Computed values

crystal & symmetry & functional & volume [A^3/atom] \\
\hline
CuLuSSe & P3m1 & PET-OMat-S+D3(BJ) (machine-learned potential) & 20.4 \\
AuAgTi & I4mm & r²SCAN & 16.9 \\
Hg5CdS4Te2 & P3m1 & WC & 28.5 \\
Bi6Zr2HfCa3 & C2/m & r²SCAN & 29.9 \\